* acetylacetone (enol) adsorbed on hydroxylated β-Ga2O3(010), with 5.8 terminal OH and 5.8 bridging OH per nm², molecularly adsorbed at 0.73 per nm²: r2SCAN+rVV10 (remark: at best metastable, as a reacted form is lower in r2SCAN+rVV10) deformation energy of the surface 0.31 eV, deformation energy of the adsorbate 0.10 eV, interaction energy of the deformed adsorbate and surface -1.61 eV, nonlocal dispersion term of the adsorption energy -0.49 eV
* baddeleyite-type HfO₂, N_O center, O site with 3 Hf ligands, mean bond length 2.08 Å, net spin moment 1 μB when the charge is +4 and 0 μB when it is +3, metastable geometry at charge +3: HISS (remark: it has rearranged away from the named sites; one charge is never the lowest (negative U); such values missed their lab check) emission width at 0 K (electron capture at charge +4) 0.51 eV
* gas-phase dissociation Hf(NHMe)(OMe)3⁺ → Hf(NHMe)(OMe)2⁺ + OCH3: ωB97M-V//ωB97X-D3(BJ) (remark: not checked against measurements) dissociation energy at 0 K 3.21 eV
* Mo (space group Im3̄m), Mo-site In impurity at the mixed dislocation (b = 1/2⟨111⟩, character angle 71°), b = 1/2⟨111⟩, line direction ⟨111⟩, slip plane (110), defect spacing of 8.1 Å along the line: DFT-PBEsol distance from In to its nearest atom (at the core) 2.76 Å, Löwdin charge of In (at the core) -0.80 e, distance of its best site from the core's centre 2.3 Å, excess Voronoi volume of its best site in the clean core 12.4 %
* polar orthorhombic HfO₂ (Pca21) with clustered Ce dopants on 12.5% of the cation sites, zero stress, Hf₂₈Ce₄O₆₄ supercell, single domain, axis 1 ∥ long axis, axis 3 ∥ P (fluorite reference): DFT-r2SCAN (remark: not checked against measurements) elastic constant C11 348 GPa, elastic constant C22 398 GPa, elastic constant C33 392 GPa, elastic constant C23 136 GPa, elastic constant C13 111 GPa, elastic constant C12 140 GPa
* decomposition of adsorbed CHC(O)CCO to adsorbed CHC(C)O and adsorbed CO on the Ir(211) surface: RPBE//rev-vdW-DF2 activation barrier from the adsorbed reactant 0.45 eV
* clean Cu(111), reaction Hf(OiPr)4 → Hf(OiPr)3* + OiPr* (Hf(OiPr)4 = tetraisopropoxohafnium) at a full inhibitor layer of butanethiol (bound by BuSH → C4H9S* + ½ H2; 6.1 per nm²), lateral cell area 1.48 nm², under 10 Pa of gas: transition-state theory on optB88-vdW//r2SCAN+rVV10 (remark: not checked against measurements; a structure isn't fully relaxed; a surface atom is drawn up, over an unknown barrier; from a constrained structure, not a true saddle; its electronic state is in doubt; the final products' energy is unknown; with estimated vibrations) log10 of the net rate per site in s⁻¹, ignoring competing reactions (150 °C) -40.4, log10 of the net rate per site in s⁻¹, ignoring competing reactions (250 °C) -33.5, log10 of the net rate per site in s⁻¹, ignoring competing reactions (350 °C) -28.8
* reaction of the silicon oxynitride model cluster Si(NH₂)₂(OH)-OSiH₃ with aqueous OH⁻ to break the Si–O bond, 3 additional explicit water molecules, 1 M etchant, associative mechanism: ωB97M-V/SMD//B3LYP-D4 (remark: this method missed its lab check) gas-phase electronic part of the Gibbs energy barrier at 25 °C 48.1 kJ/mol, continuum solvation part of the Gibbs energy barrier at 25 °C 1.8 kJ/mol, zero-point part of the Gibbs energy barrier at 25 °C -1.7 kJ/mol, thermal enthalpy part of the Gibbs energy barrier at 25 °C -7.2 kJ/mol, entropic (-TΔS) part of the Gibbs energy barrier at 25 °C 16.9 kJ/mol
* gaseous Co(allyl)(CO)2, name: (allyl)dicarbonylcobalt: ωB97M-V//ωB97X-D3(BJ) Co 3d share of the extra electron's orbital in the relaxed anion 66 %, C 2p share of the extra electron's orbital in the relaxed anion 18 %, O 2p share of the extra electron's orbital in the relaxed anion 5 %, root-mean-square radius of the extra electron's orbital in the relaxed anion 1.4 Å
* the reaction Rh(CH2CHCH)(CO)2* → Rh(CO)2* + CH2CHCH* on Si-terminated MnP-type RhSi(011) (axes b < a < c): rev-vdW-DF2 (remark: this method missed its lab check) activation barrier from the adsorbed reactant 0.04 eV
* dissociation of SiH₂N(C(CH₃)(NCH(CH₃)₂))(CH(CH₃)₂)* into SiHN(C(CH₃)(NCH(CH₃)₂))(CH(CH₃)₂)* and H* on Ni-terminated δ-Ni₂Si(100) (b < a < c setting): rev-vdW-DF2 Si-H distance in the transition state (breaking bond) 1.82 Å, magnitude of the transition state's imaginary frequency (rigid slab) 185 cm-1, net Bader charge on the adsorbate in the transition state 0.26 e, zero-point correction to the forward barrier -0.07 eV
* I in place of one Si atom 3.1 Å below the Si-terminated C54-TiSi2(111) surface, axes a < b < c: rev-vdW-DF2 (remark: the clean surface is partly reconstructed) height of I above the clean surface's top atoms -3.06 Å, displacement of I from the lattice site 0.08 Å, distance from I to the nearest Ti 2.62 Å, distance from I to the nearest Si 2.76 Å, Bader charge of I -0.64 e, largest displacement of a host atom 0.48 Å
* the aqueous cleavage of the Si-N bond of Si(NH2)(OH)2-NH2 (a cluster model of silicon nitride) by HF, 3 further explicit waters, etchant at 1 mol/L, associative path: ωB97M-V/SMD//B3LYP-D4 (remark: this method missed its lab check) electronic energy of the reactant complex relative to the separated reactants -70.8 kJ/mol, electronic energy of the first transition state relative to the separated reactants (Si-F forms) -47.9 kJ/mol, electronic energy of the intermediate relative to the separated reactants (adduct) -121.5 kJ/mol, electronic energy of the second transition state relative to the separated reactants (Si-N breaks) -82.3 kJ/mol, electronic energy of the product complex relative to the separated reactants -161.6 kJ/mol
* gas-phase dissociative electron attachment e⁻ + Se(SiMe3)F → Se(SiMe3) + F⁻: r2SCAN-D4//ωB97X-D3(BJ) (remark: not checked against measurements) thermochemical threshold energy at 0 K 0.02 eV
* monoclinic ZrO2 (space group P21/c), Ru on Zr's site, net spin 2 μB at charge 0 and 1 μB at charge -1: DFT-r2SCAN (remark: such values missed their lab check) emission width at 0 K (electron capture at charge 0) 0.51 eV
* O vacancy near the interface of orthorhombic Hf₀.₅Zr₀.₅O₂(100) on amorphous SiO₂, 1.8 Å from interface 2 on the o-Hf₀.₅Zr₀.₅O₂ side, site with 1 Hf and 2 Zr neighbours: DFT-HSE06 (remark: one site in one model; a metastable level; this method missed its lab check) vertical level above valence band of orthorhombic Hf0.5Zr0.5O2 (charge -1 to -2) 5.67 eV, relaxation energy after the vertical transition (charge -1 to -2) 0.76 eV, vertical level above valence band of orthorhombic Hf0.5Zr0.5O2 (charge -2 to -1) 4.03 eV, relaxation energy after the vertical transition (charge -2 to -1) 0.89 eV, mass-weighted displacement ΔQ between the charge states (-1/-2) 4.1 amu^½ Å
* gaseous Zr(NH2)3, name: triamidozirconium: CCSD(T)//ωB97X-D3(BJ) (remark: not checked against measurements) vertical ionization energy 5.85 eV, adiabatic ionization energy 5.82 eV, adiabatic electron affinity 0.31 eV, anion vertical detachment energy 0.49 eV
* F on O's site in amorphous In-Zn oxide (In:Zn = 1:5), charge +1, as a fluoride ion, with F bonded to Zn at 2.13 Å, In at 2.36 Å, In at 2.39 Å: DFT-r2SCAN (remark: a learned potential made the glass) highest harmonic wavenumber of the defect's atoms, with the host held 267 cm-1, Bader charge of that F -0.82 e
* Al₂O₃/Al₀.₂₅Ga₀.₇₅N(0001), Ga atom (bonded to 3 N at 1.87 to 1.90 Å; 2.2 Å from the defect's centre; 1.3 Å into the Al0.25Ga0.75N from the interface at the Ga face (0001) of Al0.25Ga0.75N) at an O vacancy (charge +2; 0.8 Å into the amorphous Al2O3 from the interface at the Ga face (0001) of Al0.25Ga0.75N) in a stack: PBEsol ΔSCF on HSE06 geometries (remark: atoms' shifts narrowly missed their lab check; one small model of the interface; the glass has partly ordered) core-level Ga 2p binding-energy shift (relative to the same atom without the defect) 1.48 eV, initial-state part of the Ga 2p shift (relative to the same atom without the defect) 1.71 eV, final-state (screening) part of the Ga 2p shift (relative to the same atom without the defect) -0.23 eV
* reaction Ca(OH)₂⁺(g) → Ca(OH)⁺(g) + OH(g): ωB97M-V//ωB97X-D3(BJ) (remark: not checked against measurements) dissociation energy at 0 K 1.16 eV
* amorphous ternary oxide containing indium and gallium in a mole ratio of 1 to 1, O atom (bonded to 2 In and 2 Ga; 3.54 Å from the defect) at an O vacancy (charge 0; the missing O was bonded to 3 In and 1 Ga; nearest metals Ga at 1.8 Å, In at 1.8 Å, In at 2.2 Å, In at 2.5 Å and Ga at 3.3 Å): DFT-r2SCAN (remark: such values missed their lab check; a learned potential made the glass) quadrupole coupling C_Q of ¹⁷O 3.59 MHz, field-gradient asymmetry η 0.51
* clean Si(001)-2×1 terminated by a monolayer of As, reaction N (adatom) + As (top layer) → N (top layer) + As (adatom) (an adatom's exchange into the top layer), slab model with a 2.36 nm² lateral cell: rev-vdW-DF2//r2SCAN+rVV10 (remark: not checked against measurements) activation barrier (from an intermediate) 0.57 eV, reverse barrier 1.41 eV
* Sc-doped polar orthorhombic ZrO₂ (Pca2₁) with Sc on 6.25% of cation sites and charge-compensating vacancies on 1.56% of O sites, (001) growth plane, -1% biaxial strain, disorder represented by a single quasi-random Zr₃₀Sc₂O₆₃ supercell: r2SCAN+rVV10 (remark: not checked against measurements) mean static permittivity (at fixed strain) 24.0, static permittivity normal to the film (at fixed strain) 27.0, mean optical permittivity 5.01, static permittivity along the long axis a (at fixed strain) 20.4, static permittivity along b (at fixed strain) 24.7, static permittivity along the polar axis c (at fixed strain) 27.0
* CoSi (space group P213), (301) surface, outer planes as cut: Si/Si/Si2/Co at depths of 0.0/0.1/0.3/0.6 Å: r2SCAN+rVV10//rev-vdW-DF2 (remark: not checked against measurements) work function 4.81 eV; vs observed: CoSi (P213): work function = 4.87 eV (polycrystal)
* CHCHCC(ads) on RhAl(110) with Al/Rh termination: rev-vdW-DF2 net Bader charge on the adsorbate -1.27 e, work function change on adsorption (one adsorbate per 1.01 nm²) -0.40 eV, highest harmonic wavenumber of the adsorbate 3031 cm-1
* (CH3)2AlCl adsorbed on unterminated GaP(110), molecularly adsorbed at 0.80 per nm²: ωB97M-V//r2SCAN+rVV10 (remark: the same calculation in r2SCAN+rVV10 missed its lab check; counts from the monomer, though the vapour can be largely dimers) adsorption energy (negative if bound) -1.80 eV
* clean Ag(111), ordered monolayer of the thiol C10H5F17S (R-SH → RS* + ½ H2, R = 1H,1H,2H,2H-perfluorodecyl): r2SCAN+rVV10 on rev-vdW-DF2 geometries (remark: not checked against measurements; without the metal adatoms that real thiolates bind; a small difference, which magnifies errors) reaction energy per added molecule (on going from 2.32 to 2.78 per nm², negative if favourable) -1.9 eV, reaction energy per added molecule (on going from 2.78 to 3.47 per nm², negative if favourable) -1.7 eV
* V_Si near the interface of SiO₂ on the polar faces of 4H-SiC, site bound to 4 C in 4H-SiC, 3.8 Å from interface 2, where its (0001̄) carbon face meets SiO₂: DFT-HSE06 (remark: one site in one model) net spin moment (charge state -1) 3 μB, shortest distance across the vacancy, C-C (charge state -1) 3.31 Å, largest Hirshfeld spin of one atom, on C (charge state -1) 0.51 μB
* HfZrO4 (space group Cmmm), In on Hf's site: DD-RSH-CAM (remark: this charge state isn't settled) distance from the In atom to its nearest neighbour, O (charge +1) 2.03 Å, displacement of the In atom from the lattice site (charge +1) 0.32 Å, distance from the In atom to its nearest neighbour, O (charge 0) 2.11 Å, displacement of the In atom from the lattice site (charge 0) 0.12 Å, distance from the In atom to its nearest neighbour, O (charge -1) 2.14 Å, displacement of the In atom from the lattice site (charge -1) 0.00 Å
* dissociative electron capture by GeI yielding Ge⁻ + I in the gas phase: PBE0-D3(BJ)//ωB97X-D3(BJ) (remark: not checked against measurements) thermochemical threshold energy at 0 K 1.67 eV
* amorphous In-Ga-Zn oxide (In:Ga:Zn = 2:3:1), In atom (bonded to 6 O; 3.87 Å from the defect) at interstitial H (charge -1; as H on metal; nearest metals Ga at 1.8 Å, In at 2.0 Å, Ga at 2.8 Å, Ga at 3.0 Å and Ga at 3.2 Å): DFT-r2SCAN (remark: such values missed their lab check, which had only other elements; a learned potential made the glass; usually not the lowest form at this charge) quadrupole coupling C_Q of ¹¹⁵In 208 MHz, field-gradient asymmetry η 0.73
* aqueous Si–Ge scission in a SiH₂(GeH₃)-GeH₃ cluster used to model SiGe (H2O as the attacking species, F⁻ as the assisting anion), reactants plus 3 explicit H2O, etchant conc. 1 M, direct non-adduct route: r2SCAN-D4/SMD//B3LYP-D4 (remark: this method missed its lab check; no saddle was found, so a constrained structure stands in for it) Gibbs energy of the first transition state relative to the separated reactants (Si-O forms, Si-Ge breaks and H transfer, 25 °C) 92.2 kJ/mol